Simulation summary

Within hybrid DFT (HSE06), Ga replacing Zn (12-fold site) in cubic Zr3Zn3N (space group Fd-3m) (1 in 12) is found to have a density of states within about 0.4 eV of the Fermi level of 0.505 states/eV per atom.
Ga replacing Fe (site 4 of 4) in cubic Fe13Ge3 (space group Pm-3m) (1 in 26) was studied in DFT (PBEsol), where its density of states within about 0.4 eV of the Fermi level equals 0.872 states/eV per atom, its spin polarisation near the Fermi level equals -7.32 % and its largest spin moment on one atom equals 2.475 μB.
Cd replacing In in trigonal Y6RuIn2 (space group P31m) (1 in 6) was studied in DFT (r2SCAN), where its density of states within about 0.4 eV of the Fermi level equals 1.131 states/eV per atom.
S replacing O (4-fold site) in T′-type La-326 (1 in 18) was studied in DFT (PBEsol), where its density of states within about 0.4 eV of the Fermi level equals 0.533 states/eV per atom, its spin polarisation near the Fermi level equals -23.90 %, its net spin moment of the cell equals 2.292 μB and its largest spin moment on one atom equals 0.348 μB.
Within optB86b-vdW, monoclinic hafnium disilicide (space group C2/c) is found to have a density of states within about 0.4 eV of the Fermi level of 0.267 states/eV per atom.
Within MS1, Al replacing Mg (11-fold site) in rhombohedral Mg4Ag2Cu (space group R-3m) (1 in 16) is found to have a density of states within about 0.4 eV of the Fermi level of 0.315 states/eV per atom.
Y2Rh3Cu (space group R-3m) was studied in hybrid DFT (HSE06), where its density of states within about 0.4 eV of the Fermi level equals 0.558 states/eV per atom.
Within hybrid DFT (HSE06), a neutral Sn antisite on the Sb site in tetragonal Au2Cu2SnSb (space group I4mm) (30-atom cell) is found to have a density of states within about 0.4 eV of the Fermi level of 0.275 states/eV per atom.
Zr replacing Nb in tetragonal Hf2NbSb (space group P4/mmm) (1 in 8) was studied in BLYP, where its density of states within about 0.4 eV of the Fermi level equals 0.738 states/eV per atom.
Within rev-vdW-DF2, a neutral vacancy on the B sublattice in tetragonal Cr5B2Ge (space group I4/mcm) (32-atom cell) is found to have a density of states within about 0.4 eV of the Fermi level of 1.051 states/eV per atom.
A neutral C interstitial defect in monoclinic Mg5Rh6Sn (space group C2/m) (36-atom cell) was studied in DFT (PBEsol), where its density of states within about 0.4 eV of the Fermi level equals 0.351 states/eV per atom.
A neutral vacancy on the Ru sublattice (next to 3 Ga and 6 U) in trigonal URuGa (space group P31m) (27-atom cell) was studied in DFT-LDA, where its density of states within about 0.4 eV of the Fermi level equals 1.565 states/eV per atom and its largest spin moment on one atom equals 0.000 μB.
Within OFR2, W replacing Nb in tetragonal VNb2TaC4 (space group P4/mmm) (1 in 8) (remark: doubtful: the cells may differ in a second way, such as a distortion that only some of them made, so their differences needn't come from the stated change) is found to have a density of states within about 0.4 eV of the Fermi level of 0.452 states/eV per atom.
Co replacing Ni (site 2 of 7) in orthorhombic Ni13Cu3 (space group Amm2) (1 in 26) was studied in DFT (r2SCAN), where its density of states within about 0.4 eV of the Fermi level equals 1.070 states/eV per atom, its spin polarisation near the Fermi level equals -71.42 %, its net spin moment of the cell equals 18.31 μB and its largest spin moment on one atom equals 2.027 μB.
A neutral Zr vacancy (3-fold site) in Zr4InN2 (space group Cmcm) (28-atom cell) was studied in r2SCAN+SOC, where its density of states within about 0.4 eV of the Fermi level equals 0.384 states/eV per atom.
Er replacing Cd in monteponite (cadmium monoxide) (1 in 16) was studied in DFT (r2SCAN), where its density of states within about 0.4 eV of the Fermi level equals 0.158 states/eV per atom, its spin polarisation near the Fermi level equals -79.30 %, its net spin moment of the cell equals 2.877 μB and its largest spin moment on one atom equals 2.827 μB.
tetragonal Ti3Ni2Al (space group P4/mmm) was studied in DFT (r2SCAN), where its density of states within about 0.4 eV of the Fermi level equals 1.009 states/eV per atom.
trigonal Mo7CrN8 (space group P3m1) was studied in DFT-LDA, where its density of states within about 0.4 eV of the Fermi level equals 0.427 states/eV per atom.
Within r2SCAN+SOC, Bi replacing Nb (site 1 of 3) in trigonal Nb3V2CN4 (space group P3m1) (1 in 12) is found to have a density of states within about 0.4 eV of the Fermi level of 0.373 states/eV per atom.
Within hybrid DFT (HSE06), a neutral H interstitial in SrCuTeO6 (space group P312) (27-atom cell) is found to have a density of states within about 0.4 eV of the Fermi level of 0.002 states/eV per atom, a net spin moment of the cell of 4 μB and a largest spin moment on one atom of 1.103 μB.
Ir2CuZn3 (space group P2/m) was studied in DFT (PBEsol) (remark: doubtful: it relaxed to a cell whose proportions differ from the given one's by over 8%), where its density of states within about 0.4 eV of the Fermi level equals 0.274 states/eV per atom, its shear modulus (Hill average) equals 74.18 GPa, its Young's modulus (Hill average) equals 197.8 GPa, its Poisson's ratio (Hill average) equals 0.333, its longitudinal speed of sound in a polycrystal equals 4.668 km/s and its transverse speed of sound in a polycrystal equals 2.335 km/s.
Within vdW-DF-cx, Fe substituting for Nb in TaNbMo2S8 (space group Pmm2) (1 in 4) is found to have a density of states within about 0.4 eV of the Fermi level of 0.251 states/eV per atom.
A neutral Y-on-Al antisite in MgY2Al (space group P4/mmm) (32-atom cell) was studied in DFT (r2SCAN), where its density of states within about 0.4 eV of the Fermi level equals 0.804 states/eV per atom.
hexagonal TiHfZr7 (space group P-6m2) was studied in DFT (PBEsol), where its density of states within about 0.4 eV of the Fermi level equals 1.049 states/eV per atom and its energy of mixing from TiZr8 and TiHf8 in the P6/mmm structure equals -16.00 meV/atom.